First-principles data

At the PBEsol level, C11b MoSi$_2$ (114)[1$\bar{1}$0] symmetric tilt grain boundary containing interstitial N (one segregated atom for every 0.81 nm² of boundary) (remark: not checked against measurements) shows a segregation energy from an interstitial site in bulk MoSi2 (negative if bound) (most stable site) of -2.25 eV.